Simulation summary

| crystal | space group | case | functional | remark | result |
|---|---|---|---|---|---|
| reconstructed bare β-Si3N4(0001) after substitution of F for N (1.3 N sites per nm², 3 F per site) | - | 1.50 nm² surface cell | RPBE//r2SCAN+rVV10 | a rebuilt layer, which a real surface needn't reach | shift of the vacuum level from the unmodified surface (against the potential deep in the slab) 0.51 eV |
| Al(NMe2)3 adsorbed on a free monolayer of MoS2 | - | undissociated, 0.72 molecules/nm² | rev-vdW-DF2//r2SCAN+rVV10 | not checked against measurements; counts from the monomer, though the vapour can be largely dimers | adsorption energy (negative if bound) -0.76 eV |
| bare (111) face of copper | - | reaction Hf(NMe2)4 → Hf(NMe2)3* + NMe2* (Hf(NMe2)4 = tetrakis(dimethylamido)hafnium) at a full inhibitor layer of butylphosphonic acid (bound by BuPO3H2 → PC4H10O3* + ½ H2; 5.4 per nm²), less one molecule per cell,, 1.48 nm² slab cell, gas phase at 10 Pa | transition-state theory on rev-vdW-DF2//r2SCAN+rVV10 | not checked against measurements; a surface atom is drawn up, over an unknown barrier; from a constrained structure, not a true saddle; the final products' energy is unknown; the inhibitors move aside, over an unknown barrier; the reference layer relaxed to a lower form; with estimated vibrations | log10 of the net rate per site in s⁻¹, ignoring competing reactions (150 °C) -42.9; log10 of the net rate per site in s⁻¹, ignoring competing reactions (250 °C) -35.8; log10 of the net rate per site in s⁻¹, ignoring competing reactions (350 °C) -30.9 |
| otherwise hydrogen-covered silicon (110) surface | - | reaction SiH3* → SiH* + H2(g) (elimination from an adsorbed fragment; the group's H leaves with one of its own H atoms) at two bonded surface atoms (Ge-SiH3 and Ge-H), 1.25 nm² surface cell | r2SCAN+rVV10 | not checked against measurements | activation barrier 2.13 eV; reverse barrier (from the adsorbed products) 0.10 eV |
| ordered Ge0.25Si0.75 | #115 | Si-site Au, ordered alloy, Wyckoff 2g, site coordination 2 Si + 2 Ge, d_avg = 2.38 Å | r2SCAN with HSE06 band edges | such peaks were too low in GaN; this method missed its lab check on levels | emission peak if radiative (electron capture at charge +1) 0.57 eV |
| N2H4 adsorbed on amorphous SiO2 with 4.1 Si-CH3 per nm² | - | coverage 0.69 per nm², intact | r2SCAN+rVV10 | one small patch, and a learned potential made the glass | deformation energy of the surface 0.02 eV; deformation energy of the adsorbate 0.00 eV; interaction energy of the deformed adsorbate and surface -0.55 eV; nonlocal dispersion term of the adsorption energy -0.21 eV; zero-point energy change on adsorption 0.04 eV; highest harmonic wavenumber of the adsorbate 3536 cm-1 |
| K atom inserted into amorphous Si2N2O | - | +1 charge state, Fermi level at the middle of the gap, averaged over supercells using the most stable site in each | PBEsol on r2SCAN geometries | not checked against measurements; a learned potential made the glass; the guest binds to a flaw of the glass in some cells; the glass settled further in some cells | solution energy (against bulk K) -1.36 eV; solution energy (against a free K atom) -2.29 eV |
| TaN | Fm-3m | randomly placed Ta vacancies, 12.0 per 100 lattice sites, or 24% of the Ta sites | PBEsol | the perfect host distorts too | typical distance from Ta to the nearest Ta 2.91 Å; typical distance from Ta to the nearest N 2.04 Å; typical distance from N to the nearest N 2.91 Å |
| near-interface Ge vacancy in SiO2/Si0.75Ge0.25(001) (Si0.75Ge0.25 pseudomorphic to Si) | - | depth in Si0.75Ge0.25 = 7.7 Å relative to interface 1, first-shell neighbours 1×Ge, 3×Si | HSE06 | one site in one model; one charge is only metastable; this method missed its lab check | transition level above valence band of Si0.75Ge0.25 (+1/0) -0.01 eV; transition level below conduction band of Si0.75Ge0.25 (+1/0) 0.92 eV; transition level above valence band of amorphous SiO2 (+1/0) 3.71 eV; transition level below conduction band of amorphous SiO2 (+1/0) 3.76 eV |
| the Σ11 (113)[1-10] symmetric tilt grain boundary in fcc Rh | - | - | r2SCAN | not checked against measurements | work of separation 4.86 J/m² |
| AlN in the layered hexagonal phase, with the layers constrained to be flat | - | σ = 0 | r2SCAN+rVV10 | - | volume per cation site 19.37 Å³; c/a ratio 1.256 |
| CdTe | F-43m | Frank partial of interstitial type, Burgers vector 1/3⟨111⟩, line along ⟨110⟩, fault plane (111), lowest core structure found, dipole array with cores 24 Å apart | HSE06 on r2SCAN geometries | not checked against measurements | line energy (core, elastic and stacking fault parts, mean of the Cd and Te cores) 0.582 eV/Å |